DFT results

With LAK on r²SCAN geometries, we obtain for an H atom (neighbours In at 1.79 Å (which has 4 O), In at 2.16 Å (5 O); nearest O at 2.80 and 2.82 Å) at an O vacancy holding one H (charge 0; as H on metal; the missing O was bonded to 2 In, 1 Ga and 1 Zn; nearest metals In at 1.9 Å, In at 2.5 Å, Zn at 2.6 Å, Ga at 2.9 Å and Zn at 3.4 Å) in amorphous InGaZnO4 of low density (4.75 g/cm³) (remark: not checked against measurements; a learned potential made the glass; it may ionize in a larger cell; this form is never the stable one in HSE06) a ¹H isotropic hyperfine coupling constant of 12.8 MHz, a principal hyperfine parameter Aii of ¹H (smallest in magnitude) of 12.1 MHz, a principal value of A(¹H) with the second-largest magnitude of 12.3 MHz and a ¹H HFCC (largest-magnitude principal component) of 14.0 MHz. With HSE06 on r²SCAN geometries, we obtain for an H atom (neighbours Zn at 1.77 Å (which has 4 O), In at 2.02 Å (5 O), In at 2.14 Å (4 O); nearest O at 2.35 and 2.55 Å) at an O vacancy with one H 3.1 Å away (charge 0; as H on metal; the missing O was bonded to 3 In and 1 Zn; the metals nearest to the vacant site are In at 1.8 Å, In at 2.2 Å, In at 2.2 Å, In at 3.4 Å and In at 3.5 Å) in amorphous In-Zn oxide (In:Zn = 2:1) (remark: not checked against measurements; a learned potential made the glass; the structure isn't a minimum in HSE06; this form is never the stable one in HSE06) a ¹H isotropic hyperfine coupling constant of 108 MHz, a principal hyperfine parameter Aii of ¹H (smallest in magnitude) of 105 MHz, a principal value of A(¹H) with the second-largest magnitude of 107 MHz and a ¹H HFCC (largest-magnitude principal component) of 111 MHz. Calculations on an H atom (neighbours Zn at 1.75 Å (which has 4 O); nearest O at 2.53 and 2.64 Å; H at 0.922 Å) at an O vacancy holding two H (charge +1; as H2; the missing O was bonded to 2 Ga and 2 Zn; nearest metals Ga at 2.2 Å, Ga at 2.3 Å, Zn at 2.3 Å, Zn at 2.4 Å and Zn at 3.4 Å) in non-crystalline Ga-Zn oxide of metal composition Ga:Zn = 2:1 with r²SCAN (remark: not checked against measurements; a learned potential made the glass; this form is never the stable one in HSE06) yield a ¹H isotropic hyperfine coupling constant of 174 MHz, a principal hyperfine parameter Aii of ¹H (smallest in magnitude) of 162 MHz, a principal value of A(¹H) with the second-largest magnitude of 165 MHz and a ¹H HFCC (largest-magnitude principal component) of 195 MHz.